Simulation summary

orthorhombic CoLa2O4; TM; density of states within about 0.4 eV of the Fermi level: 0.305 states/eV per atom; spin polarisation near the Fermi level: -49.29 %; largest spin moment on one atom: 1.577 μB; vs expt.: ordered moment = 2.9 μB (for Co)
CdK2GeO4 (space group I-4); SevenNet-0 (machine-learned potential) (remark: doubtful: it relaxed to a cell whose proportions differ from the given one's by over 8%); bulk modulus: 44 GPa
Ga4Au7Y3 (space group P-1), aluminum atom occupying a gallium lattice site (Al_{Ga}) (5-fold site), 1 of 8 replaced; DFT-r2SCAN; lattice constant a: 4.345 Å; lattice constant b: 8.396 Å; lattice constant c: 8.480 Å; mean distance from the doped site to its 5 nearest neighbours: 2.542 Å; change in volume per atom: -0.008 %
Co6MoTi (space group Pmm2), neutral cobalt on the titanium site (Co_{Ti}), 32-atom host supercell; DFT-PBEsol; mean outward shift of the defect site's first shell of neighbours: -0.055 Å; largest shift of a host atom: 0.075 Å